First-principles data

SevenNet-l3i5 (machine-learned potential) gives hexagonal Ti2Se in P6_3/mmc, #194 (-2.4% biaxial strain in the (0001) plane) (remark: without LO-TO splitting) a top optical phonon of 332 cm-1. HSE06 gives In3AlSb4 in Pm a calculated smallest direct gap of 0.716 eV.